With r²SCAN, we obtain for Nb6PdPt (I4/mmm) an unscreened Drude plasma frequency ħω_p of 4.39 eV, a lowest of the three principal unscreened plasma energies of 4.23 eV, an energy of the lowest-lying plasmon of 11.66 eV, a plasmonic quality factor −ε_1/ε_2 at 633 nm of 0.22, a total solar absorptance of an opaque surface of 33 % and a T_vis of a 10 nm film of 14 %. Calculations on RbNa₂TlI₄ (P2/m) with r²SCAN+rVV10 yield a hull distance of 19 meV/atom, an E_coh per atom of 2.73 eV atom⁻¹, a crystal density of 4.53 g/cm3 and a ΔH_f (incl. SOC) of -1.293 eV atom⁻¹. With r²SCAN, we obtain for Co₅NiPt₄ (Pmmm) a V/N of 13 Å3/atom. Calculations on Ag4Ga5Al (P2/m) with r²SCAN yield a real part ε_1 of the complex permittivity for 633 nm light of -26 and an Im(ε) at 633 nm of 23.